First-principles data

According to GGA-PBEsol, tetragonal V₃W (space group #123) has a resistivity–mean free path product in the basal plane of 4.382 10⁻¹⁶ Ω m² and a product of resistivity and electron mean free path along the c direction of 4.168 10⁻¹⁶ Ω m².
According to r²SCAN, rhombohedral La₂PSe (space group #166) has a resistivity–mean free path product in the basal plane of 19.78 10⁻¹⁶ Ω m² and a product of resistivity and electron mean free path along the c direction of 23.38 10⁻¹⁶ Ω m².
At the r²SCAN level, tetragonal Nb₂CuAl (space group #139) shows a resistivity–mean free path product in the basal plane of 8.288 10⁻¹⁶ Ω m² and a product of resistivity and electron mean free path along the c direction of 27.42 10⁻¹⁶ Ω m².
At the r²SCAN level, rhombohedral niobium gallium carbide (space group #160) shows a resistivity–mean free path product in the basal plane of 9.825 10⁻¹⁶ Ω m² and a product of resistivity and electron mean free path along the c direction of 37.26 10⁻¹⁶ Ω m².
According to LDA, rock-salt zirconium(III) nitride (space group #225) (+3% (111) biaxial strain, out-of-plane dimension fixed) has a resistivity–mean free path product in the basal plane of 6.867 10⁻¹⁶ Ω m², a product of resistivity and electron mean free path along the c direction of 6.857 10⁻¹⁶ Ω m², an E_strain of 38.15 meV per atom and a mean in-plane normal stress in the tension-positive convention of 16.83 GPa.
At the GGA-PBEsol level, tetragonal IrRh₃ (space group #139) shows a resistivity–mean free path product in the basal plane of 3.971 10⁻¹⁶ Ω m² and a product of resistivity and electron mean free path along the c direction of 4.292 10⁻¹⁶ Ω m².
According to GGA-PBEsol, tetragonal NbRhIr₂ (space group #123) (constrained to the NbRhCo₂ lattice) has a resistivity–mean free path product in the basal plane of 9.176 10⁻¹⁶ Ω m² and a product of resistivity and electron mean free path along the c direction of 9.856 10⁻¹⁶ Ω m².
According to GGA-PBEsol, tetragonal Nb₅In (space group #123) has a resistivity–mean free path product in the basal plane of 9.296 10⁻¹⁶ Ω m², a product of resistivity and electron mean free path along the c direction of 15.95 10⁻¹⁶ Ω m², a VRH Poisson's ratio of 0.359, a longitudinal sound velocity v_l (polycrystalline) of 5.145 km s⁻¹, a shear sound speed (polycrystalline) of 2.410 km s⁻¹ and a Debye characteristic temperature from elastic data of 307.7 K.
According to r²SCAN, Y2AsTe (space group R-3m) has a resistivity–mean free path product in the basal plane of 17.22 10⁻¹⁶ Ω m² and a product of resistivity and electron mean free path along the c direction of 33.76 10⁻¹⁶ Ω m².
According to GGA-PBEsol, Ti4RhAu (space group P4/mmm) has a resistivity–mean free path product in the basal plane of 14.15 10⁻¹⁶ Ω m², a product of resistivity and electron mean free path along the c direction of 25.19 10⁻¹⁶ Ω m², a VRH Poisson's ratio of 0.315, a longitudinal sound velocity v_l (polycrystalline) of 5.385 km s⁻¹, a shear sound speed (polycrystalline) of 2.799 km s⁻¹ and a Debye characteristic temperature from elastic data of 372.1 K.
At the GGA-PBEsol level, trigonal dihafnium sulfide (space group #164) shows a resistivity–mean free path product in the basal plane of 31.90 10⁻¹⁶ Ω m² and a product of resistivity and electron mean free path along the c direction of 17.36 10⁻¹⁶ Ω m².
At the r²SCAN level, rhombohedral YPt₂Al (space group #166) shows a resistivity–mean free path product in the basal plane of 9.368 10⁻¹⁶ Ω m².
According to GGA-PBEsol, tetragonal Mo₂Ru (space group #139) (constrained to the Ta₂Ru lattice) has a resistivity–mean free path product in the basal plane of 4.921 10⁻¹⁶ Ω m².
At the r²SCAN level, tetragonal MgRhNi₂C (space group #123) (constrained to the MgCoNi₂C lattice) shows a resistivity–mean free path product in the basal plane of 18.90 10⁻¹⁶ Ω m² and a product of resistivity and electron mean free path along the c direction of 10.11 10⁻¹⁶ Ω m².
According to GGA-PBEsol, tetragonal TaAgGa (space group #129) has a resistivity–mean free path product in the basal plane of 9.798 10⁻¹⁶ Ω m², a product of resistivity and electron mean free path along the c direction of 43.05 10⁻¹⁶ Ω m², a VRH Poisson's ratio of 0.386, a longitudinal sound velocity v_l (polycrystalline) of 3.870 km s⁻¹, a shear sound speed (polycrystalline) of 1.669 km s⁻¹ and a Debye characteristic temperature from elastic data of 219.6 K.
At the r²SCAN level, rhombohedral CdZr₂N (space group #166) (constrained to the MgZr₂N lattice) shows a resistivity–mean free path product in the basal plane of 12.89 10⁻¹⁶ Ω m² and a product of resistivity and electron mean free path along the c direction of 18.30 10⁻¹⁶ Ω m².